DFT results

[r2SCAN] CuInSiS4 (space group I-4), (110) surface, ending in S over Si, from the bulk band edges: EA = 4.21 eV
[HSE06] beta-trisilicon tetranitride, v(N)–v(Si): total magnetisation (charge state +1) = 2 Bohr magnetons, total magnetisation (charge state 0) = 1 Bohr magnetons, total magnetisation (charge state -1) = 0 Bohr magnetons, total magnetisation (charge state -3) = 0 Bohr magnetons
[r2SCAN with HSE06 band edges] monoclinic Sr₃B₂S₆ (space group C2/c), point defect Li(Sr), 4e site (0, 0.02, 0.25): (-1/0) CTL above the VBM = 0.83 eV, (-1/0) CTL below the CBM = 2.47 eV
[HSE06] monoclinic Ga₄SiO₈ (space group C2/m), point defect v(Ga), on the 4i (0.46, 0, 0.28) site: (-3/-2) CTL above the VBM = 2.34 eV, (-3/-2) CTL below the CBM = 2.26 eV